Calculated properties

[HISS + one-dimensional multiphonon theory with HSE06 coupling] InGaZnO4 [P2/m], N on O's site, with its cations ordered, on the O site with 2 Ga + 2 Zn neighbours at a mean 2.03 Å, net spin 1 μB at charge 0 and 0 μB at charge -1 (remark: such values missed their lab check badly, and real capture can be far faster): electron capture cross-section σ_n at 300 K via direct multiphonon emission, defect charge q = 0 before capture = 2.3e-15 cm²
[harmonic transition-state theory on r²SCAN+rVV10//rev-vdW-DF2] decomposition of chemisorbed or physisorbed AlH₃Cl to surface-bound AlH₃ and Cl on Al/Rh-terminated RhAl(110) (remark: the same calculation in rev-vdW-DF2 missed its lab check on barriers): 200 °C forward rate constant, log10(k/s⁻¹) = 7.6, 300 °C forward rate constant, log10(k/s⁻¹) = 8.6, 400 °C forward rate constant, log10(k/s⁻¹) = 9.2, log10 of the reverse rate constant in s⁻¹ at 300 °C, per site at unit coverages = 9.1
[PBEsol + Landauer transport] Sc-rich antiphase boundary on (1 0 0) with displacement vector 1/2[1 -1 0] in L12 Al3Sc (remark: the same calculation in r2SCAN missed its lab check on pure metals' clean boundaries): AR = 2.68 fΩ m², mean electron reflectivity = 61.0 %, Landauer conductance divided by cross-sectional area = 0.2272 ×10¹⁵ S/m²
[DFT-r2SCAN] SiC [F4̄3m, No. 216], (111)[112̄] shear loading, all other σ_ij = 0: small-strain shear modulus = 166 GPa
[ωB97M-V/C-PCM//B3LYP-D4] aqueous cleavage of the Si-H bond of SiH(SiH3)2-H (a cluster model of silicon) by HF with acetic acid, 3 extra explicit H2O, [preassociated etchant] = 1 M, associative mechanism (remark: this method missed its lab check): Gibbs free energy of the reactant complex relative to the separated reactants at 25 °C = 36.2 kJ mol⁻¹, relative Gibbs energy of the intermediate adduct (25 °C, separated reactants taken as zero) = 102.8 kJ mol⁻¹, ΔG of the product complex vs. separated reactants (25 °C) = -32.6 kJ mol⁻¹
[r²SCAN ΔSCF on r²SCAN+rVV10 geometries] clean AlN(101̄0), Al atom (bonded to 3 C, and to N of the surface) of intact adsorbed AlMe3, surface coverage 1.08 nm⁻² (remark: its lab check passed, but had no case like this; its calibration, in a metal, may not carry over; at best metastable, as a reacted form is lower): Al 2p3/2 BE (vs. E_vac of the adsorbate-free surface, one-point calibration to experiment) = 77.81 eV
[r²SCAN+rVV10] OH-terminated α-cristobalite SiO₂(101) with 4.9 single Si-OH groups per nm², band of the bend of OH bonded to Si (the lower in wavenumber of 2 such; 2 modes per cell) at the reacting site after the step Hf-O-H* + HfCl4 → Hf-O-HfCl3* + HCl (earlier: HfCl4 binds at O-H and loses Cl as HCl, then H2O replaces the grafted group's Cl with OH, releasing HCl (three times)), cell covering 1.6 square nanometres (remark: not checked against measurements; the product may have lower forms; less sure, as it couples to atoms that were held): IR intensity per cell with the field normal to the surface = 81 km/mol
[ωB97X-D3(BJ) (ωB97X-V for some structures)] gas-phase oxidative addition Ru(PhEt) + NH3 → RuH(PhEt)(NH2), PhEt: ethylbenzene: entropy change from separated reactants to the transition state on the singlet potential energy surface at 298 K and 1 bar = -164.3 J/(mol K), ZPE contribution to ΔH‡ relative to the separated reactants on the singlet surface = 0.1 kJ mol⁻¹
[rev-vdW-DF2] CH₃CH₂CH₂ on Ni(111): q_Bader(ads) = -0.24 e, adsorption-induced work function change at a coverage of one adsorbate per 0.85 nm² = -0.87 eV, highest unscaled harmonic adsorbate frequency ω_max = 3015 1/cm
[PBEsol ΔSCF on r²SCAN geometries] ordered Hf₀.₅Zr₀.₅O₂ [Pc, No. 7], fluorine–silicon defect pair (F_O–Si_Hf), polar orthorhombic phase, Hf and Zr in alternate (001) planes, charge +1, on the O site with 2 Hf at 2.04 to 2.13 Å and 1 Zr at 2.17 Å, atom: Si with 4 O at 1.62 to 1.71 Å and 1 Zr at 2.93 Å, part of the defect (remark: such values missed their lab check; the frozen core may make Si's shifts 10 to 20% too large): Si 2p BE shift referenced to the silicon-on-hafnium defect with charge 0 = 0.06 eV
[B2GP-PLYP-D3(BJ)//ωB97X-D3(BJ)] gas-phase reaction e + ReI₄ → ReI₃ + I⁺ + 2e (remark: not checked against measurements; includes a large, rough spin-orbit shift): thermochemical threshold at 0 K = 12.81 eV
[DFT-r2SCAN] alpha-Al2O3 [R-3c], F on O's site next to N on O's site, charge 0: 2-atom average of the Al net atomic charge (Bader) at 1.6 Å from the defect center = 2.49 e, Bader charge of one O atom 2.2 Å from the defect center = -1.68 e, 2-atom average of the Al net atomic charge (Bader) at 2.3 Å from the defect center = 2.50 e, 2-atom average of the O net atomic charge (Bader) at 2.4 Å from the defect center = -1.68 e, Bader charge of one O atom 2.9 Å from the defect center = -1.67 e, Bader charge of one Al atom 3.0 Å from the defect center = 2.51 e